Crystal  System  Functional  Remark  Result
reaction Al(CH3CH(CH2)CH3)3* → Al(CH3CH(CH2)CH3)2* + CH3CH(CH2)CH3* on Al-terminated RuAl(100) precovered with 1.9 Me-amd per nm²  1.61 nm² cell, Me-amd: N,N'-dimethylacetamidinate  rev-vdW-DF2  the barrier may be far too high, as the path may not begin at the reactant's lowest pose; the saddle has no imaginary mode on a rigid slab  Al-C distance in the transition state (breaking bond) 2.12 Å; net Bader charge on the adsorbate in the transition state -0.59 e; zero-point correction to the forward barrier -0.04 eV
Al(CH2CHCH2)(C2H5)(ads) → Al(CH2CHCH2)(ads) + C2H5(ads) on NiAl(100) with Al termination  -  rev-vdW-DF2  the barrier may be far too high, as the path may not begin at the reactant's lowest pose  Al-C distance in the transition state (breaking bond) 2.39 Å; magnitude of the transition state's imaginary frequency (rigid slab) 71 cm-1; net Bader charge on the adsorbate in the transition state -2.09 e; zero-point correction to the forward barrier -0.03 eV